Calculated properties

Calculations on the (100) facet of Al2InPAs2 [I-4m2, no. 119] (t_film = 10.1 Å) with HSE06@PBE yield a theoretical direct band gap of 1.802 eV.
With DFT (r2SCAN), we obtain for PbSnGe2Se4 [P4/mmm, no. 123] (remark: doubtful: the cell and its end members may not have kept one structure) an energy of mixing ΔE_mix (reference states: SnPb3Se4 and SnGe3Se4, both in space group Pm-3m) of 40.92 meV per atom.
With DFT-PBE, we obtain for the (0001) facet of α-quartz silica [P3221, no. 154] (t_film = 9.1 Å) (remark: doubtful: it includes the strain energy of another functional's geometry) a surface formation energy of 2.29 J/m². Measurements on SiO2 (quartz, P3121) find a mean surface energy of 0.78 J/m² (powder).
With DFT-PBE, we obtain for a thin film exposing the (001) face of nickel monosilicide (~8 Å thick, outermost Si replaced by Al) an average nearest-neighbor distance ⟨dNN⟩ of 2.283 Å, a thickness d from the bottommost to the topmost atom of 7.234 Å and a nearest-neighbour distance from a substitution site to the rest of the slab of 2.338 Å.
With PET-OMat-S (machine-learned potential), we obtain for a gallium dopant on a tin site (site 1 of 2) in ordered SnW0.5Mo0.5S4 [Pmm2, no. 25] (1 out of 4) (remark: doubtful: it includes the strain energy of another functional's geometry) a substitution energy E_sub of -0.47 eV.
With DFT (r2SCAN), we obtain for Sn4VS5Se5 [Cm, no. 8] (remark: doubtful: it includes the strain energy of another functional's geometry) a ΔHf of -0.51 eV/atom.
Calculations on the (11-20) facet of ordered Ga0.5Al0.5As [P3m1, no. 156] (t_film = 6.1 Å) with HSE06@PBE yield an electron affinity χ of 4.22 eV.
With DFT (r2SCAN), we obtain for the (001) facet of rock-salt rubidium fluoride (t_film = 14.4 Å) an IP of 6.06 eV.